crystal & space group & method & shear modulus (Hill average) [GPa] & Young's modulus (Hill average) [GPa] & elastic constant C11 [GPa] & elastic constant C12 [GPa] & elastic constant C13 [GPa] & elastic constant C33 [GPa] \\
\hline
NiGeO3 & R-3 & HSEsol & 113.1 & 292.0 & 425.3 & 178.6 & 138.5 & 350.1 \\